Simulation summary

At the HSE06 ΔSCF on r2SCAN geometries level, a Ga atom (with a share of the trapped electrons; neighbours O at 1.95, 2.04 and 2.15 Å; nearest metal Ga at 2.50 Å; 1.75 Å from the defect) at an O vacancy holding one H (charge -1; as H on metal; the missing O was bonded to 3 Ga; nearest metals Ga at 1.8 Å, Ga at 1.8 Å, Ga at 2.0 Å, Ga at 3.3 Å and Ga at 3.6 Å) in amorphous InGaO_x (In/Ga = 1/5) (remark: not checked against measurements; a learned potential made the glass; metals trap two of the electrons, and in HSE06 such forms are almost never as stable as charge +1; without the cell's charged background, about 0.2 eV higher per unit of positive charge) shows a core-level Ga 2p binding-energy shift (relative to its element's mean in the defect-free film) of -0.54 eV.
At the r2SCAN ΔSCF on HSE06 geometries level, a Ga atom (bonded to 3 N at 1.86 to 1.87 Å; 2.4 Å from the defect's centre; 4.3 Å into the GaN from the interface at the N face (000-1) of GaN) at an N vacancy (charge +3; 3.6 Å into the GaN from the interface at the N face (000-1) of GaN) in a stack of Al0.25Ga0.75N/GaN(0001) with the Al0.25Ga0.75N coherently strained to the substrate (remark: atoms' shifts narrowly missed their lab check; one small model of the interface; the alloy is an ordered stand-in) shows a core-level Ga 2p binding-energy shift (relative to the same atom without the defect) of 1.78 eV.
According to r2SCAN ΔSCF, the metal atom (of those within 4 Å) whose 1s level changes most at an O vacancy (charge +2) in amorphous mixed oxide of indium, gallium and zinc in the atomic proportions 1:4:1 (remark: not checked against measurements; a learned potential made the glass; without the cell's charged background, about 0.2 eV higher per unit of positive charge; most sites include a lasting rearrangement of the glass) has a core-level Ga 2p binding-energy shift (relative to its element's mean in the defect-free film, mean over 21 sites where that is Ga) of 0.39 eV, a core-level Ga 2p binding-energy shift (relative to its element's mean in the defect-free film, lowest of 21 sites where that is Ga) of -0.66 eV, a core-level Ga 2p binding-energy shift (relative to its element's mean in the defect-free film, highest of 21 sites where that is Ga) of 1.36 eV, a core-level Ga 2p binding-energy shift (relative to its element's mean in the defect-free film, mean over the 16 sites where it's bonded to 4 O) of 0.40 eV, a core-level Ga 2p binding-energy shift (relative to its element's mean in the defect-free film, mean over the 4 sites where it's bonded to 5 O) of 0.12 eV and a core-level Zn 2p binding-energy shift (relative to its element's mean in the defect-free film, mean over 8 sites where that is Zn) of 0.44 eV.
At the HSE06 ΔSCF on r2SCAN geometries level, a Ga atom (neighbours O at 1.81, 1.84, 1.86 and 1.90 Å; nearest metal Ga at 2.70 Å; 3.43 Å from the defect) at an O vacancy (charge +2; the missing O was bonded to 1 In and 2 Ga; nearest metals Ga at 2.1 Å, In at 2.1 Å, Ga at 2.2 Å, Ga at 2.6 Å and Ga at 3.4 Å) in amorphous In-Ga oxide (In:Ga = 1:2) (remark: not checked against measurements; a learned potential made the glass; without the cell's charged background, about 0.2 eV higher per unit of positive charge) shows a core-level Ga 2p binding-energy shift (relative to its element's mean in the defect-free film) of 0.43 eV.
At the HSE06 ΔSCF on r2SCAN geometries level, a Ga atom (with a share of the trapped electrons; neighbours O at 1.83, 1.86 and 1.86 Å; nearest metal In at 2.76 Å; 1.73 Å from the defect) at an O vacancy (charge 0; the missing O was bonded to 2 In and 1 Ga; nearest metals In at 1.6 Å, Ga at 1.7 Å, In at 2.2 Å, In at 3.1 Å and Zn at 3.5 Å) in amorphous mixed oxide of indium, gallium and zinc in the atomic proportions 3:1:1 (remark: not checked against measurements; a learned potential made the glass) shows a core-level Ga 2p binding-energy shift (relative to its element's mean in the defect-free film) of -0.38 eV.